DFT results

* Ti2V2Si3Pd in #6, +2% strain along the [001] axis, no transverse cell relaxation: AM05 density of states within about 0.2 eV of the Fermi level 0.743 states/eV per atom
* NbZrPb2O6 in #123: GGA-PBEsol density of states within about 0.2 eV of the Fermi level 0.410 states/eV per atom
* ReHfS3Se in #156, [1-100], [0001] shear strain component = +4.5%: LDA density of states within about 0.2 eV of the Fermi level 0.466 states/eV per atom
* Al2CuRu in #123: GGA-PBE density of states within about 0.2 eV of the Fermi level 0.298 states/eV per atom, mean Fermi velocity 6.607 10⁵ m/s
* TaNbRu2 in P4/mmm: AM05 density of states within about 0.2 eV of the Fermi level 0.850 states/eV per atom, mean Fermi velocity 4.145 10⁵ m/s
* fluorite-type Al2Cu in Fm-3m: r²SCAN density of states within about 0.2 eV of the Fermi level 0.265 states/eV per atom, mean Fermi velocity 11.92 10⁵ m/s
* Ni2Fe3Mn3 in #99: LDA density of states within about 0.2 eV of the Fermi level 1.342 states/eV per atom, spin polarisation near the Fermi level 9.75 %, largest spin moment on one atom 1.768 μB
* HfCrC2 in P4/mmm: revTPSS (remark: not the ground state) density of states within about 0.2 eV of the Fermi level 0.539 states/eV per atom, mean Fermi velocity 3.060 10⁵ m/s, spin polarisation near the Fermi level 63.24 %, largest spin moment on one atom 1.886 μB
* WNbSi2 in #47, under 3 GPa pressure: SCAN density of states within about 0.2 eV of the Fermi level 0.497 states/eV per atom, mean Fermi velocity 7.064 10⁵ m/s
* D019 InTi3 in #194: LDA (remark: doubtful) density of states within about 0.2 eV of the Fermi level 0.838 states/eV per atom
* Cd2SSe in #129, under 1.5 GPa pressure: rVV10 (remark: doubtful) density of states within about 0.2 eV of the Fermi level 0.112 states/eV per atom
* MoNbSSe3 in #156: r²SCAN+rVV10 density of states within about 0.2 eV of the Fermi level 0.440 states/eV per atom